{"compound": "AlTa₆C₃S₆", "space_group": "C2/m, monoclinic", "method": "DFT (r2SCAN)", "ħω_p [eV]": 3.77, "RMS Fermi velocity [×10⁵ m/s]": 5.83, "ρλ [×10⁻¹⁶ Ω m²]": 21.9, "ω_p,min [eV]": 1.88, "highest plasma frequency ω_p in any direction [eV]": 4.56, "best-axis ρλ [×10⁻¹⁶ Ω m²]": 15.2}
{"compound": "Cs₃Au₂", "space_group": "Pnma, orthorhombic", "method": "DFT (r2SCAN)", "ħω_p [eV]": 1.87, "RMS Fermi velocity [×10⁵ m/s]": 2.73, "ρλ [×10⁻¹⁶ Ω m²]": 40.8, "ω_p,min [eV]": 1.34, "highest plasma frequency ω_p in any direction [eV]": 2.59, "best-axis ρλ [×10⁻¹⁶ Ω m²]": 21.2}
{"compound": "SrCa₄Ag₂", "space_group": "P2₁/m, monoclinic", "method": "DFT (r2SCAN)", "ħω_p [eV]": 2.88, "RMS Fermi velocity [×10⁵ m/s]": 3.61, "ρλ [×10⁻¹⁶ Ω m²]": 23.2, "ω_p,min [eV]": 2.73, "highest plasma frequency ω_p in any direction [eV]": 2.99, "best-axis ρλ [×10⁻¹⁶ Ω m²]": 22.5}
{"compound": "Ti₆SnBi", "space_group": "Amm2, orthorhombic", "method": "DFT (r2SCAN)", "ħω_p [eV]": 1.66, "RMS Fermi velocity [×10⁵ m/s]": 1.86, "ρλ [×10⁻¹⁶ Ω m²]": 36.2, "ω_p,min [eV]": 1.50, "highest plasma frequency ω_p in any direction [eV]": 1.76, "best-axis ρλ [×10⁻¹⁶ Ω m²]": 34.6}